DFT results

[r2SCAN+rVV10] C₂₈H₂₄N₆NiO₄S₄ (P1̄): n(N 2p) per atom summed over filled states = 3.2, DOS-weighted average of E − E_VBM over occupied N 2p states = -5.43 eV, n(H 1s) per atom summed over filled states = 0.6, DOS-weighted average of E − E_VBM over occupied H 1s states = -7.40 eV, n(Ni 3d) per atom summed over filled states = 8.7, DOS-weighted average of E − E_VBM over occupied Ni 3d states = -1.93 eV